Q: What does r²SCAN give for CuFe₃Sr₂As₄ [P4₂/mcm, tetragonal] (remark: the magnetic order is undecided)?
A: The net magnetic moment μ is 0.0 Bohr magnetons per atom.

Task: estimate the r2SCAN+rVV10 result for Cs3ThRu4Si2P2 [P4/nmm].
Answer: net magnetic moment μ 0.0 Bohr magnetons per atom

Q: What does r2SCAN+rVV10 give for SnMgCs₂Se₂S₂ [P-42₁m, tetragonal]?
A: The net magnetic moment μ is 0.0 Bohr magnetons per atom.

Q: What does r2SCAN+rVV10 give for Cu2ZnS3 [P63/mmc]?
A: The net magnetic moment μ is 0.0 Bohr magnetons per atom.

Task: estimate the r²SCAN result for Sr4La3Pd17 [P-43m].
Answer: net magnetic moment μ 0.0 Bohr magnetons per atom

Task: estimate the r2SCAN+rVV10 result for Pb2HfO6 [P21/c].
Answer: net magnetic moment μ 0.0 Bohr magnetons per atom

Q: What does r²SCAN give for Ni4Si7P [P-43m]?
A: The net magnetic moment μ is 0.0 Bohr magnetons per atom.

Task: estimate the r2SCAN+rVV10 result for Lu₅Sb₂Te₂ [I4/mmm, tetragonal].
Answer: net magnetic moment μ 0.0 Bohr magnetons per atom

Task: estimate the vdW-DF-cx result for ordered W₀.₅Mo₀.₅Te₂ [Pnma, orthorhombic].
Answer: net magnetic moment μ 0.0 Bohr magnetons per atom

Q: What does r2SCAN+rVV10 give for CdCa₂O₃ [C2/m, monoclinic]?
A: The net magnetic moment μ is 0.0 Bohr magnetons per atom.

Q: What does r²SCAN give for Zn2Ge3O8 [Cmc21]?
A: The net magnetic moment μ is 0.0 Bohr magnetons per atom.

Task: estimate the r2SCANh result for Ir₈K₂₄O₃₃ [Fmm2, orthorhombic] (remark: the magnetic order is undecided).
Answer: net magnetic moment μ 0.1 Bohr magnetons per atom

Q: What does r²SCAN give for Zr₅Li₂N₆ [R-3m, rhombohedral]?
A: The net magnetic moment μ is 0.0 Bohr magnetons per atom.

Task: estimate the HSEsol result for TiHf₂O₆ [C2/c, monoclinic].
Answer: net magnetic moment μ 0.0 Bohr magnetons per atom

Q: What does r2SCAN+rVV10 give for ordered TaGa₂.₅Al₀.₅ [P-4m2, tetragonal]?
A: The net magnetic moment μ is 0.0 Bohr magnetons per atom.

Q: What does r²SCAN give for Sn₂ZnCdO₆ [R-3, rhombohedral]?
A: The net magnetic moment μ is 0.0 Bohr magnetons per atom.

Task: estimate the r²SCAN result for Ga₃₉Nb₁₁Mg₂O₄ [Cmmm, orthorhombic].
Answer: net magnetic moment μ 0.0 Bohr magnetons per atom

Task: estimate the r²SCAN result for Ga₃LaSrO₇ [Cmm2, orthorhombic].
Answer: net magnetic moment μ 0.0 Bohr magnetons per atom

Q: What does r²SCAN give for Al₂Zr₃Si [C2/c, monoclinic]?
A: The net magnetic moment μ is 0.0 Bohr magnetons per atom.

Task: estimate the r²SCAN result for LaMn7Pt24 [Pm-3m].
Answer: net magnetic moment μ 1.0 Bohr magnetons per atom

Task: estimate the r²SCAN result for PbLi₂Te₂ [P-3m1, trigonal].
Answer: net magnetic moment μ 0.0 Bohr magnetons per atom

Q: What does PBEsol give for Pt₅ScSi [P4/mmm, tetragonal]?
A: The net magnetic moment μ is 0.0 Bohr magnetons per atom.

Q: What does r²SCAN give for GaTaHfB₃ [Cmcm, orthorhombic]?
A: The net magnetic moment μ is 0.0 Bohr magnetons per atom.

Q: What does r²SCAN give for LiCuAl [P-3m1]?
A: The net magnetic moment μ is 0.0 Bohr magnetons per atom.